CaSrNI in #186 by PET-OMAD-S (machine-learned potential) (remark: without LO-TO splitting) => maximum zone-center phonon frequency (no LO-TO splitting) 438 1/cm